Q: What does PBEsol+U give for GdCo2Si2 [P4/mmm] (on the lattice of GdIr2Si2)?
A: The DOS within ~0.4 eV of EF is 0.750 states/eV per atom, the spin polarization near the Fermi level is 13.72 % and the maximum atom-resolved spin moment is 6.919 μB.

Task: estimate the HSE06 result for BaSrPdAg [Amm2] (+1% biaxial strain in the (001) plane).
Answer: volume per atom 32.5 A^3/atom

Task: estimate the HSE06 result for trigonal Ba1 Li2 O2 [P-3m1].
Answer: ΔEf -2.07 eV/atom

Q: What does DD-r²SCANH give for orthorhombic ordered Cs0.5Rb0.5SnF3 [Amm2]?
A: The calculated Eg is 4.82 eV.

Q: What does r2SCAN give for orthorhombic Cl1 Cs2 I3 Zn1 [Immm]?
A: The volume per atom is 41.2 A^3/atom.

Task: estimate the PET-OMat-S (machine-learned potential) result for In4GaP3Bi2 [Imm2].
Answer: softest optical mode frequency at q = 0 (negative if unstable) 11.71 1/cm

Task: estimate the PBEsol result for monoclinic Al2 In2 N3 Sb1 [Pm] (+1.5% biaxial strain in the (100) plane).
Answer: DOS within ~0.2 eV of EF 0.190 states/eV per atom, E_strain 4.209 meV per atom and mean in-plane stress (negative in compression) 2.615 GPa

Task: estimate the PBEsol result for monoclinic ordered Pb2CdS1.5Se1.5 [C2/m].
Answer: bulk modulus 61 GPa

Task: estimate the PBEsol result for Ti2TaNb3 [Cmmm].
Answer: DOS within ~0.2 eV of EF 1.758 states/eV per atom, Hill-averaged shear modulus GH 28.28 GPa, Young's modulus E in the Hill approximation 79.94 GPa, νH 0.414, longitudinal sound velocity vl (polycrystalline) 4.624 km/s and polycrystalline shear wave velocity 1.775 km/s

Q: What does HSE06 give for Ba3In2As3P [C2] (at 1 GPa)?
A: The lattice parameter a is 14.24 Å, the unit cell dimension b is 11.03 Å, the c-axis lattice parameter is 7.144 Å, the density ρ is 5.313 g/cm3, the average nearest-neighbor distance ⟨dNN⟩ is 2.808 Å and the d_min(In–first shell) is 2.571 Å.

Task: estimate the SG4 result for orthorhombic In3 Sb1 Se2 [Immm] (at 0.5 GPa).
Answer: DOS within ~0.2 eV of EF 0.296 states/eV per atom

Task: estimate the rev-vdW-DF2 result for orthorhombic GeH3Cl (germyl chloride) [Cmc2_1] (at 6 GPa) (remark: without LO-TO splitting).
Answer: highest Γ-point phonon frequency 2196 1/cm

Task: estimate the PBEsol result for tetragonal Cu1 Ga2 Pd1 Sr1 [I-4m2].
Answer: bulk modulus 73 GPa

Q: What does HSE06 give for orthorhombic Ir1 Mo3 Nb4 [Pmmm]?
A: The volume per atom is 16.3 A^3/atom.

Q: What does r2SCAN give for monoclinic Nb2 Ta2 V1 [C2/m]?
A: The ΔEf is 0.05 eV/atom.

Q: What does HSE06 give for cubic N4 Se1 Sr8 [F-43m]?
A: The volume per atom is 28.3 A^3/atom.

Task: estimate the PBEsol result for monoclinic Cd1 Cu2 S1 Te3 Ti1 [Cm].
Answer: softest optical mode frequency at q = 0 (negative if unstable) 42.30 1/cm

Q: What does r²SCANh give for MgHgZn3Te5 [R3m]?
A: The calculated Eg is 1.41 eV.

Task: estimate the PET-OMat-S (machine-learned potential) result for CsNa2Bi [Fm-3m].
Answer: softest optical mode frequency at q = 0 (negative if unstable) 47.78 1/cm

Task: estimate the MEAM (force field) result for trigonal C1 Si5 [P3m1] (at 4 GPa).
Answer: softest optical mode frequency at q = 0 (negative if unstable) 147.7 1/cm

Task: estimate the PBEsol result for ScAl5N6 [P-4m2] (remark: without LO-TO splitting).
Answer: highest Γ-point phonon frequency 828 1/cm

Task: estimate the r2SCAN result for Ir2RhNi [I-4m2].
Answer: density ρ 17.16 g/cm3, average nearest-neighbor distance ⟨dNN⟩ 2.644 Å, lattice parameter a 3.739 Å, c-axis lattice parameter 7.561 Å and average nearest-neighbor distance at the 12-coordinate Rh site 2.653 Å

Q: What does PET-OMAD-S (machine-learned potential) give for LaRh2SiAs [I4mm]?
A: The Hill-averaged shear modulus GH is 70.15 GPa, the Young's modulus E in the Hill approximation is 179.1 GPa, the C11 is 215.4 GPa, the C12 is 102.8 GPa, the C13 is 93.88 GPa and the C33 is 194.5 GPa.

Task: estimate the PET-OMat-S (machine-learned potential) result for tetragonal Si3 Sr1 Zn4 [P4/mmm].
Answer: volume per atom 18.7 A^3/atom

Q: What does r2SCAN give for monoclinic Ni3 Sn4 [C2/m] (at 20 GPa) (remark: without LO-TO splitting)?
A: The highest Γ-point phonon frequency is 307 1/cm.

Q: What does HSE06 give for tetragonal Ag1 Ga1 Mg2 Te4 [I-42m] (+4.5% uniaxial strain along [001])?
A: The lattice parameter a is 6.332 Å, the c-axis lattice parameter is 13.04 Å, the density ρ is 4.679 g/cm3, the average nearest-neighbor distance ⟨dNN⟩ is 2.709 Å, the d_min(Mg–first shell) is 2.806 Å and the distance from magnesium to the furthest atom in its first coordination sphere is 2.806 Å.

Task: estimate the LDA result for orthorhombic ordered Ge0.625Si0.375 [Amm2].
Answer: volume per atom 20.9 A^3/atom

Task: estimate the SevenNet-l3i5 (machine-learned potential) result for tetragonal Au1 Hf1 Ni1 Ti1 [P4mm].
Answer: volume per atom 17.0 A^3/atom

Task: estimate the r²SCAN+D3(BJ) result for monoclinic F8 Mg1 O2 V2 [C2/m].
Answer: lattice parameter a 8.466 Å, unit cell dimension b 6.399 Å, density ρ 2.845 g/cm3, average nearest-neighbor distance ⟨dNN⟩ 1.752 Å and conventional unit-cell parameter β 117.1 deg

Q: What does WC give for orthorhombic ordered AlP0.75As0.25 [Amm2] (-4.5% biaxial strain in the (010) plane, other dimensions held)?
A: The calculated Eg is 0.72 eV.

Task: estimate the r²SCAN+SOC result for CaN6 [P21/m].
Answer: reciprocal of the direction-averaged inverse hole effective mass 2.811 m0

Task: estimate the GW (G0W0 from r²SCAN) result for monoclinic Cd4 Hg2 S3 Se2 Te1 [Cm] (-2.4% biaxial strain in the (001) plane).
Answer: calculated smallest valence-to-conduction band gap at the same k-point 0.605 eV